Computed values

formula & symmetry & system & method & remark & result \\
\hline
BaCaVO4 & I4mm, #107 & -3% biaxial strain in the (100) plane & PBEsol & - & spin polarisation near the Fermi level 82.50 %; largest spin moment on one atom 0.687 μB; mean in-plane stress, positive in tension -7.979 GPa \\
VO2 & I4/m & - & PBEsol & doubtful: differences from other cells or methods may come from unequal k-meshes, smearings or other settings & spin polarisation near the Fermi level 94.96 % \\